Relaxed structures from a DFT study of Rh(CO)2 adsorbed on Rh(100)

They can include metastable forms and reference structures, such as a clean host or a free molecule. Learned potentials proposed many of the starting structures, and made any amorphous part.

A slab (C2O2Rh81), relaxed in rev-vdW-DF2 with the first 48 atoms held:
85
Lattice="10.7803 0 0 0 10.7803 0 0 0 25" pbc="T T F"
Rh 0 0 6
Rh 2.695 0 6
Rh 5.39 0 6
Rh 8.085 0 6
Rh 0 2.695 6
Rh 2.695 2.695 6
Rh 5.39 2.695 6
Rh 8.085 2.695 6
Rh 0 5.39 6
Rh 2.695 5.39 6
Rh 5.39 5.39 6
Rh 8.085 5.39 6
Rh 0 8.085 6
Rh 2.695 8.085 6
Rh 5.39 8.085 6
Rh 8.085 8.085 6
Rh 1.347 1.347 7.906
Rh 4.043 1.347 7.906
Rh 6.738 1.347 7.906
Rh 9.433 1.347 7.906
Rh 1.347 4.043 7.906
Rh 4.043 4.043 7.906
Rh 6.738 4.043 7.906
Rh 9.433 4.043 7.906
Rh 1.347 6.738 7.906
Rh 4.043 6.738 7.906
Rh 6.738 6.738 7.906
Rh 9.433 6.738 7.906
Rh 1.347 9.433 7.906
Rh 4.043 9.433 7.906
Rh 6.738 9.433 7.906
Rh 9.433 9.433 7.906
Rh 0 0 9.811
Rh 2.695 0 9.811
Rh 5.39 0 9.811
Rh 8.085 0 9.811
Rh 0 2.695 9.811
Rh 2.695 2.695 9.811
Rh 5.39 2.695 9.811
Rh 8.085 2.695 9.811
Rh 0 5.39 9.811
Rh 2.695 5.39 9.811
Rh 5.39 5.39 9.811
Rh 8.085 5.39 9.811
Rh 0 8.085 9.811
Rh 2.695 8.085 9.811
Rh 5.39 8.085 9.811
Rh 8.085 8.085 9.811
Rh 4.044 1.348 11.739
Rh 6.74 1.345 11.727
Rh 9.441 1.347 11.725
Rh 1.364 1.364 11.742
Rh 1.348 4.044 11.739
Rh 6.738 4.041 11.74
Rh 9.433 4.043 11.728
Rh 1.345 6.74 11.727
Rh 4.041 6.738 11.74
Rh 6.722 6.722 11.742
Rh 9.425 6.738 11.725
Rh 1.347 9.441 11.725
Rh 4.043 9.433 11.728
Rh 6.738 9.425 11.725
Rh 9.433 9.433 11.721
Rh 4.043 4.043 11.763
Rh 8.123 2.686 13.548
Rh 10.744 5.399 13.548
Rh 2.686 8.123 13.548
Rh 5.399 10.744 13.548
Rh 0.001 0.001 13.554
Rh 2.692 0.006 13.554
Rh 0.006 2.692 13.554
Rh 2.698 2.698 13.592
Rh 5.388 5.388 13.592
Rh 8.08 5.394 13.554
Rh 5.394 8.08 13.554
Rh 8.085 8.085 13.554
Rh 10.77 8.096 13.552
Rh 8.096 10.77 13.552
Rh 5.491 2.595 13.684
Rh 2.595 5.491 13.684
Rh 4.042 4.042 15.366
C 5.469 2.634 15.666
C 2.633 5.468 15.666
O 5.966 2.156 16.619
O 2.155 5.965 16.619

A slab (C2O2Rh81), relaxed in rev-vdW-DF2 with the first 48 atoms held:
85
Lattice="10.7803 0 0 0 10.7803 0 0 0 25" pbc="T T F"
Rh 0 0 6
Rh 2.695 0 6
Rh 5.39 0 6
Rh 8.085 0 6
Rh 0 2.695 6
Rh 2.695 2.695 6
Rh 5.39 2.695 6
Rh 8.085 2.695 6
Rh 0 5.39 6
Rh 2.695 5.39 6
Rh 5.39 5.39 6
Rh 8.085 5.39 6
Rh 0 8.085 6
Rh 2.695 8.085 6
Rh 5.39 8.085 6
Rh 8.085 8.085 6
Rh 1.347 1.347 7.906
Rh 4.043 1.347 7.906
Rh 6.738 1.347 7.906
Rh 9.433 1.347 7.906
Rh 1.347 4.043 7.906
Rh 4.043 4.043 7.906
Rh 6.738 4.043 7.906
Rh 9.433 4.043 7.906
Rh 1.347 6.738 7.906
Rh 4.043 6.738 7.906
Rh 6.738 6.738 7.906
Rh 9.433 6.738 7.906
Rh 1.347 9.433 7.906
Rh 4.043 9.433 7.906
Rh 6.738 9.433 7.906
Rh 9.433 9.433 7.906
Rh 0 0 9.811
Rh 2.695 0 9.811
Rh 5.39 0 9.811
Rh 8.085 0 9.811
Rh 0 2.695 9.811
Rh 2.695 2.695 9.811
Rh 5.39 2.695 9.811
Rh 8.085 2.695 9.811
Rh 0 5.39 9.811
Rh 2.695 5.39 9.811
Rh 5.39 5.39 9.811
Rh 8.085 5.39 9.811
Rh 0 8.085 9.811
Rh 2.695 8.085 9.811
Rh 5.39 8.085 9.811
Rh 8.085 8.085 9.811
Rh 1.341 1.348 11.732
Rh 6.709 1.347 11.734
Rh 9.436 1.347 11.688
Rh 1.35 4.041 11.728
Rh 9.43 4.04 11.731
Rh 6.738 4.054 11.712
Rh 1.345 6.738 11.728
Rh 4.043 6.738 11.729
Rh 6.735 6.738 11.728
Rh 9.437 6.738 11.729
Rh 1.35 9.434 11.728
Rh 6.738 9.421 11.711
Rh 9.43 9.435 11.731
Rh 4.025 1.348 11.753
Rh 4.053 4.026 11.755
Rh 4.053 9.45 11.755
Rh 8.087 5.398 13.543
Rh 8.087 8.077 13.543
Rh 10.74 0.014 13.628
Rh 2.65 2.713 13.56
Rh 8.1 2.726 13.566
Rh 10.74 2.681 13.628
Rh 0.005 5.388 13.553
Rh 2.691 5.397 13.554
Rh 5.391 5.393 13.554
Rh 0.005 8.087 13.553
Rh 2.69 8.079 13.554
Rh 5.391 8.083 13.554
Rh 8.099 10.749 13.565
Rh 2.65 10.762 13.56
Rh 5.353 2.707 13.673
Rh 5.353 10.768 13.673
C 9.48 1.348 14.697
C 4.973 1.346 15.255
Rh 6.951 1.347 15.394
O 9.088 1.348 15.892
O 4.118 1.347 16.098

A slab (C2O2Rh81), relaxed in rev-vdW-DF2 with the first 48 atoms held:
85
Lattice="10.7803 0 0 0 10.7803 0 0 0 25" pbc="T T F"
Rh 0 0 6
Rh 2.695 0 6
Rh 5.39 0 6
Rh 8.085 0 6
Rh 0 2.695 6
Rh 2.695 2.695 6
Rh 5.39 2.695 6
Rh 8.085 2.695 6
Rh 0 5.39 6
Rh 2.695 5.39 6
Rh 5.39 5.39 6
Rh 8.085 5.39 6
Rh 0 8.085 6
Rh 2.695 8.085 6
Rh 5.39 8.085 6
Rh 8.085 8.085 6
Rh 1.347 1.347 7.906
Rh 4.043 1.347 7.906
Rh 6.738 1.347 7.906
Rh 9.433 1.347 7.906
Rh 1.347 4.043 7.906
Rh 4.043 4.043 7.906
Rh 6.738 4.043 7.906
Rh 9.433 4.043 7.906
Rh 1.347 6.738 7.906
Rh 4.043 6.738 7.906
Rh 6.738 6.738 7.906
Rh 9.433 6.738 7.906
Rh 1.347 9.433 7.906
Rh 4.043 9.433 7.906
Rh 6.738 9.433 7.906
Rh 9.433 9.433 7.906
Rh 0 0 9.811
Rh 2.695 0 9.811
Rh 5.39 0 9.811
Rh 8.085 0 9.811
Rh 0 2.695 9.811
Rh 2.695 2.695 9.811
Rh 5.39 2.695 9.811
Rh 8.085 2.695 9.811
Rh 0 5.39 9.811
Rh 2.695 5.39 9.811
Rh 5.39 5.39 9.811
Rh 8.085 5.39 9.811
Rh 0 8.085 9.811
Rh 2.695 8.085 9.811
Rh 5.39 8.085 9.811
Rh 8.085 8.085 9.811
Rh 1.342 1.346 11.722
Rh 4.041 1.336 11.739
Rh 6.752 1.329 11.711
Rh 9.435 1.343 11.724
Rh 1.347 4.031 11.726
Rh 4.033 4.049 11.726
Rh 6.738 4.041 11.73
Rh 9.432 4.046 11.72
Rh 1.352 6.739 11.726
Rh 4.049 6.731 11.742
Rh 6.735 6.733 11.736
Rh 9.427 6.738 11.725
Rh 9.436 9.431 11.728
Rh 1.366 9.443 11.751
Rh 4.05 9.425 11.757
Rh 6.724 9.436 11.75
Rh 8.112 2.69 13.54
Rh 10.77 2.698 13.547
Rh 10.774 5.392 13.549
Rh 5.421 0.004 13.609
Rh 10.77 -0.001 13.555
Rh 2.636 2.706 13.566
Rh 5.442 2.701 13.582
Rh 2.66 5.379 13.55
Rh 8.099 5.398 13.559
Rh 2.689 8.049 13.557
Rh 5.403 8.066 13.569
Rh 8.09 8.083 13.556
Rh 10.773 8.077 13.553
Rh 8.093 10.777 13.554
Rh 5.374 5.387 13.703
Rh 2.678 10.733 13.698
C 5.036 4.001 15.034
Rh 3.978 1.59 15.436
C 3.417 10.483 15.503
O 4.637 3.611 16.12
O 3.451 9.727 16.415

A slab (C2O2Rh81), relaxed in rev-vdW-DF2 with the first 48 atoms held:
85
Lattice="10.7803 0 0 0 10.7803 0 0 0 25" pbc="T T F"
Rh 0 0 6
Rh 2.695 0 6
Rh 5.39 0 6
Rh 8.085 0 6
Rh 0 2.695 6
Rh 2.695 2.695 6
Rh 5.39 2.695 6
Rh 8.085 2.695 6
Rh 0 5.39 6
Rh 2.695 5.39 6
Rh 5.39 5.39 6
Rh 8.085 5.39 6
Rh 0 8.085 6
Rh 2.695 8.085 6
Rh 5.39 8.085 6
Rh 8.085 8.085 6
Rh 1.347 1.347 7.906
Rh 4.043 1.347 7.906
Rh 6.738 1.347 7.906
Rh 9.433 1.347 7.906
Rh 1.347 4.043 7.906
Rh 4.043 4.043 7.906
Rh 6.738 4.043 7.906
Rh 9.433 4.043 7.906
Rh 1.347 6.738 7.906
Rh 4.043 6.738 7.906
Rh 6.738 6.738 7.906
Rh 9.433 6.738 7.906
Rh 1.347 9.433 7.906
Rh 4.043 9.433 7.906
Rh 6.738 9.433 7.906
Rh 9.433 9.433 7.906
Rh 0 0 9.811
Rh 2.695 0 9.811
Rh 5.39 0 9.811
Rh 8.085 0 9.811
Rh 0 2.695 9.811
Rh 2.695 2.695 9.811
Rh 5.39 2.695 9.811
Rh 8.085 2.695 9.811
Rh 0 5.39 9.811
Rh 2.695 5.39 9.811
Rh 5.39 5.39 9.811
Rh 8.085 5.39 9.811
Rh 0 8.085 9.811
Rh 2.695 8.085 9.811
Rh 5.39 8.085 9.811
Rh 8.085 8.085 9.811
Rh 1.345 1.347 11.728
Rh 4.043 1.348 11.729
Rh 6.735 1.348 11.728
Rh 9.437 1.347 11.729
Rh 1.35 4.044 11.729
Rh 6.738 4.031 11.711
Rh 9.43 4.045 11.731
Rh 1.341 6.738 11.732
Rh 6.709 6.738 11.734
Rh 9.436 6.737 11.688
Rh 1.35 9.431 11.728
Rh 6.739 9.445 11.711
Rh 9.431 9.43 11.731
Rh 4.052 4.06 11.755
Rh 4.025 6.738 11.753
Rh 4.052 9.416 11.755
Rh 8.088 0.008 13.544
Rh 8.087 2.687 13.543
Rh 2.69 0.006 13.554
Rh 5.391 0.004 13.554
Rh 0.005 2.696 13.553
Rh 2.69 2.689 13.554
Rh 5.391 2.693 13.554
Rh 2.649 5.372 13.561
Rh 8.099 5.359 13.566
Rh 10.739 5.404 13.628
Rh 2.65 8.103 13.561
Rh 8.1 8.116 13.566
Rh 10.74 8.071 13.628
Rh 0.005 10.778 13.553
Rh 5.352 5.379 13.673
Rh 5.354 8.099 13.671
C 9.482 6.738 14.698
C 4.973 6.743 15.251
Rh 6.952 6.737 15.394
O 9.09 6.738 15.892
O 4.115 6.749 16.091

A slab (C2O2Rh81), relaxed in rev-vdW-DF2 with the first 48 atoms held:
85
Lattice="10.7803 0 0 0 10.7803 0 0 0 25" pbc="T T F"
Rh 0 0 6
Rh 2.695 0 6
Rh 5.39 0 6
Rh 8.085 0 6
Rh 0 2.695 6
Rh 2.695 2.695 6
Rh 5.39 2.695 6
Rh 8.085 2.695 6
Rh 0 5.39 6
Rh 2.695 5.39 6
Rh 5.39 5.39 6
Rh 8.085 5.39 6
Rh 0 8.085 6
Rh 2.695 8.085 6
Rh 5.39 8.085 6
Rh 8.085 8.085 6
Rh 1.347 1.347 7.906
Rh 4.043 1.347 7.906
Rh 6.738 1.347 7.906
Rh 9.433 1.347 7.906
Rh 1.347 4.043 7.906
Rh 4.043 4.043 7.906
Rh 6.738 4.043 7.906
Rh 9.433 4.043 7.906
Rh 1.347 6.738 7.906
Rh 4.043 6.738 7.906
Rh 6.738 6.738 7.906
Rh 9.433 6.738 7.906
Rh 1.347 9.433 7.906
Rh 4.043 9.433 7.906
Rh 6.738 9.433 7.906
Rh 9.433 9.433 7.906
Rh 0 0 9.811
Rh 2.695 0 9.811
Rh 5.39 0 9.811
Rh 8.085 0 9.811
Rh 0 2.695 9.811
Rh 2.695 2.695 9.811
Rh 5.39 2.695 9.811
Rh 8.085 2.695 9.811
Rh 0 5.39 9.811
Rh 2.695 5.39 9.811
Rh 5.39 5.39 9.811
Rh 8.085 5.39 9.811
Rh 0 8.085 9.811
Rh 2.695 8.085 9.811
Rh 5.39 8.085 9.811
Rh 8.085 8.085 9.811
Rh 1.349 1.348 11.74
Rh 4.045 1.345 11.727
Rh 6.746 1.347 11.725
Rh 9.449 1.363 11.742
Rh 4.043 4.041 11.74
Rh 6.738 4.043 11.728
Rh 9.433 4.044 11.74
Rh 1.346 6.738 11.739
Rh 4.027 6.722 11.742
Rh 6.73 6.738 11.725
Rh 9.431 6.74 11.727
Rh 1.347 9.433 11.728
Rh 4.043 9.425 11.725
Rh 6.738 9.433 11.721
Rh 9.432 9.441 11.725
Rh 1.347 4.043 11.763
Rh 5.427 2.686 13.548
Rh 8.048 5.399 13.548
Rh 10.771 8.122 13.548
Rh 2.704 10.743 13.547
Rh 8.086 0.001 13.554
Rh 10.777 0.005 13.554
Rh 0.002 2.698 13.592
Rh 8.091 2.692 13.554
Rh 2.693 5.388 13.592
Rh 5.385 5.394 13.554
Rh 2.699 8.08 13.554
Rh 5.39 8.085 13.554
Rh 8.075 8.096 13.552
Rh 5.401 10.77 13.552
Rh 2.795 2.594 13.684
Rh 10.68 5.491 13.684
Rh 1.347 4.043 15.366
C 2.758 2.619 15.666
C 10.714 5.463 15.666
O 3.24 2.126 16.619
O 10.228 5.953 16.619
